orthorhombic CaCo₂Si₃ (Cmcm) by r2SCAN meta-GGA → magnitude of CQ(Co) 27.8 MHz, highest pure quadrupole resonance frequency of cobalt 5.91 MHz
lacunar spinel AlMo₄S₈ (F-43m) by r2SCAN meta-GGA → magnitude of CQ(Mo) 1.78 MHz, highest pure quadrupole resonance frequency of molybdenum 0.534 MHz
orthorhombic MnPt₃Cu (Cmcm) by r2SCAN meta-GGA → magnitude of CQ(Cu) 10.2 MHz, highest pure quadrupole resonance frequency of copper 5.13 MHz
hexagonal Sc₂CrCo₃ (P6₃/mmc) by r2SCAN meta-GGA → magnitude of CQ(Cr) 19.1 MHz, highest pure quadrupole resonance frequency of chromium 9.54 MHz, principal EFG component Vzz at the Co site -1.11 ×10²¹ V/m², EFG asymmetry (Co) 0.75, magnitude of CQ(Co) 11.3 MHz, highest pure quadrupole resonance frequency of cobalt 2.27 MHz
MgAu8In2 (C2/m) by r2SCAN meta-GGA → magnitude of CQ(In) 111 MHz, highest pure quadrupole resonance frequency of indium 17.1 MHz
Au5Ga2Bi2 (P-1) by r2SCAN meta-GGA → magnitude of CQ(Bi) 227 MHz, highest pure quadrupole resonance frequency of bismuth 37.4 MHz
orthorhombic Cs₂NiCrS₄ (Fddd) by r2SCAN+rVV10 → magnitude of CQ(Ni) 6.54 MHz, highest pure quadrupole resonance frequency of nickel 3.44 MHz, principal EFG component Vzz at the Cr site -4.78 ×10²¹ V/m², EFG asymmetry (Cr) 0.19, magnitude of CQ(Cr) 17.3 MHz, highest pure quadrupole resonance frequency of chromium 8.72 MHz
monoclinic K₂SrCaF₆ (P2₁/c) by r2SCAN meta-GGA → magnitude of CQ(Sr) 13.3 MHz, highest pure quadrupole resonance frequency of strontium 2.18 MHz, principal EFG component Vzz at the Ca site 0.64 ×10²¹ V/m², EFG asymmetry (Ca) 0.39, magnitude of CQ(Ca) 0.634 MHz, highest pure quadrupole resonance frequency of calcium 0.134 MHz
rhombohedral MgHfP₂ (R-3m) by r2SCAN meta-GGA → magnitude of CQ(Hf) 272 MHz, highest pure quadrupole resonance frequency of hafnium 58.4 MHz, principal EFG component Vzz at the P site -0.26 ×10²¹ V/m², EFG asymmetry (P) 0.00
orthorhombic Ti₆InSb (Amm2) by r2SCAN meta-GGA → magnitude of CQ(Sb) 37.5 MHz, highest pure quadrupole resonance frequency of antimony 10.4 MHz
tetragonal Hf₄NiCu (P4/mmm) by r2SCAN meta-GGA → magnitude of CQ(Cu) 22.0 MHz, highest pure quadrupole resonance frequency of copper 11.0 MHz
rhombohedral Cu₃VSeS₃ (R3m) by r2SCAN meta-GGA → magnitude of CQ(V) 0.845 MHz, highest pure quadrupole resonance frequency of vanadium 0.181 MHz, principal EFG component Vzz at the Se site -2.34 ×10²¹ V/m², EFG asymmetry (Se) 0.00, principal EFG component Vzz at the S site -2.35 ×10²¹ V/m², EFG asymmetry (S) 0.05
tetragonal V₂MnFeIr₂Al₂ (P-4m2) by r2SCAN meta-GGA → magnitude of CQ(Mn) 0.950 MHz, highest pure quadrupole resonance frequency of manganese 0.285 MHz, principal EFG component Vzz at the Fe site 1.13 ×10²¹ V/m², EFG asymmetry (Fe) 0.00, principal EFG component Vzz at the Al site 0.19 ×10²¹ V/m², EFG asymmetry (Al) 0.77
monoclinic Rb₂Na₃IO₆ (C2/m) by r2SCAN meta-GGA → magnitude of CQ(I) 59.4 MHz, highest pure quadrupole resonance frequency of iodine 17.7 MHz
orthorhombic GaBF₄ (Pnma) by r2SCAN meta-GGA → magnitude of CQ(B) 0.201 MHz, highest pure quadrupole resonance frequency of boron 0.101 MHz
monoclinic Ge(PO₄)(OH) (P2₁/c) by r2SCAN meta-GGA → magnitude of CQ(H) 0.249 MHz, highest pure quadrupole resonance frequency of hydrogen 0.196 MHz, principal EFG component Vzz at the P site 1.01 ×10²¹ V/m², EFG asymmetry (P) 0.55
tetragonal TiMnPt₁₄ (P4/mmm) by r2SCAN meta-GGA → magnitude of CQ(Mn) 1.74 MHz, highest pure quadrupole resonance frequency of manganese 0.523 MHz
Ca2PtIn3 (P63/mmc) by r2SCAN meta-GGA → magnitude of CQ(In) 185 MHz, highest pure quadrupole resonance frequency of indium 30.6 MHz
orthorhombic SrCa₂PdO₅ (Immm) by r2SCAN meta-GGA → magnitude of CQ(Ca) 2.78 MHz, highest pure quadrupole resonance frequency of calcium 0.583 MHz
Pd3CuS (P21) by r2SCAN meta-GGA → magnitude of CQ(S) 7.59 MHz, highest pure quadrupole resonance frequency of sulfur 3.96 MHz
AuInZrS3 (Cmcm) by r2SCAN meta-GGA → magnitude of CQ(Zr) 21.6 MHz, highest pure quadrupole resonance frequency of zirconium 6.47 MHz
orthorhombic Rb₂HfSeS₂ (Cmcm) by r2SCAN+rVV10 → magnitude of CQ(S) 0.372 MHz, highest pure quadrupole resonance frequency of sulfur 0.194 MHz
tetragonal Mg₃₀CoVO₃₂ (P4/mmm) by r2SCAN+U → magnitude of CQ(V) 0.266 MHz, highest pure quadrupole resonance frequency of vanadium 0.051 MHz
triclinic C₁₀H₁₇NO₅S (P-1) by r2SCAN+rVV10 → magnitude of CQ(S) 10.7 MHz, highest pure quadrupole resonance frequency of sulfur 5.90 MHz
monoclinic Ca₂NiSbO₆ (P2₁/m) by r2SCAN+U → magnitude of CQ(Sb) 138 MHz, highest pure quadrupole resonance frequency of antimony 37.5 MHz
cubic Bi₂Ru₂O₇ (Fd-3m) by r2SCAN meta-GGA → magnitude of CQ(Ru) 90.2 MHz, highest pure quadrupole resonance frequency of ruthenium 26.9 MHz
C14H18BrClN2 (P-1) by r2SCAN+rVV10 → magnitude of CQ(Cl) 4.74 MHz, highest pure quadrupole resonance frequency of chlorine 2.45 MHz
hexagonal Y₂CSb (P6₃/mmc) by r2SCAN meta-GGA → magnitude of CQ(Sb) 427 MHz, highest pure quadrupole resonance frequency of antimony 128 MHz
orthorhombic Nb₃BAs (Cmcm) by r2SCAN meta-GGA → magnitude of CQ(As) 38.6 MHz, highest pure quadrupole resonance frequency of arsenic 19.3 MHz
BaLa(BO3)2 (R-3) by r2SCAN meta-GGA → magnitude of CQ(La) 37.4 MHz, highest pure quadrupole resonance frequency of lanthanum 8.02 MHz, principal EFG component Vzz at the B site 2.66 ×10²¹ V/m², EFG asymmetry (B) 0.00, magnitude of CQ(B) 2.61 MHz, highest pure quadrupole resonance frequency of boron 1.31 MHz
tetragonal Ba₄LaS₅ (I4/m) by r2SCAN+rVV10 → magnitude of CQ(La) 48.4 MHz, highest pure quadrupole resonance frequency of lanthanum 10.4 MHz
tetragonal Cs₄ZrTe₄ (P4₂/nmc) by r2SCAN+rVV10 → magnitude of CQ(Zr) 7.53 MHz, highest pure quadrupole resonance frequency of zirconium 2.26 MHz, principal EFG component Vzz at the Te site -3.11 ×10²¹ V/m², EFG asymmetry (Te) 0.82